DFT results

Within r2SCAN, the (11-20) surface of Bi3CaO6 [R-3] is found to have a specific surface energy of 0.23 J/m2.
Within r2SCAN, the (001) surface of NiCoFe2 [Pmmm] is found to have a specific surface energy of 2.47 J/m2.